Calculated properties

DFT (PBEsol) gives trigonal AgLaPt2Al2 in P-3m1 a V/N of 18.8 Å3/atom.
BEEF-vdW predicts that tetragonal MnNi14Sn in P4/mmm has a D(E) averaged from about 0.4 eV below to about 0.4 eV above EF of 1.287 states/eV per atom, a spin polarisation of the electronic states near the Fermi level of -49.04 % and a maximum spin magnetic moment on a single atom of 3.380 Bohr magnetons.
hybrid DFT (HSE06) predicts that YScGa2N4 in I-4m2 has a calculated band gap of 2.63 eV.
PET-OMat-S (machine-learned potential) gives monoclinic Na2H2Te in C2/c a V/N of 20.6 Å3/atom.
DFT (r2SCAN) predicts that V5Mo in P-3m1 has a C33 of 225.1 GPa, a C44 of 65.10 GPa, a Poisson's ratio νH in the Hill approximation of 0.414, a vL (polycrystal) of 5.989 km s⁻¹, a vt (polycrystal) of 2.289 km s⁻¹ and a Debye temperature from elastic constants of 323.8 K.
HSE06+D3(BJ) gives C9H9ClO3 in P21 (at 1 GPa) (remark: doubtful) a me* of 6.17 m0.
AM05 predicts that tetragonal KLaRu2O6 in P4/mmm (remark: doubtful: it includes the strain energy of another functional's geometry) has a formation enthalpy of -1.68 eV/atom.
LAK predicts that Mg3Pd4Cd2 in P-3m1 (on the lattice of Mg3Pd4In2) has a D(E) averaged from about 0.2 eV below to about 0.2 eV above EF of 0.332 states/eV per atom.
DFT (PBEsol) gives BeHg2Te3 in Cmc21 (remark: doubtful: two programs disagree under PBEsol) an imaginary part of the refractive index at 589 nm of 1.451.
DFT (LDA) gives ScPd2Ni in P4/mmm (spins ferromagnetic) a D(E) averaged from about 0.4 eV below to about 0.4 eV above EF of 0.968 states/eV per atom and a maximum spin magnetic moment on a single atom of 0.001 Bohr magnetons.
DFT (PBEsol) predicts that tetragonal GeSiC in I-4m2 (under biaxial strain of -1.5% in the (001) plane) has a calculated band gap of 0.00 eV.
r2SCAN+D3(BJ)-ATM+SOC gives Al2W5 in R-3m a D(E) averaged from about 0.2 eV below to about 0.2 eV above EF of 0.690 states/eV per atom.